When CdInAlO4 (R3m) is calculated with MACE-MPA-0 (machine-learned potential), the formation energy is -2.0 eV per atom. When trigonal Bi$_{2}$AsSe$_{3}$ (P3m1) is calculated with PBE+D3(BJ), the formation energy is -0.3 eV per atom. When tetragonal CeRh$_{2}$P$_{2}$ (P4/nmm) is calculated with SCAN (remark: doubtful: it includes the strain energy of another functional's geometry), the formation energy is -1.2 eV per atom. When rhombohedral CsNaO$_{8}$I$_{2}$ (R-3m) is calculated with SevenNet-l3i5+D3(BJ) (machine-learned potential), the formation energy is -0.8 eV per atom.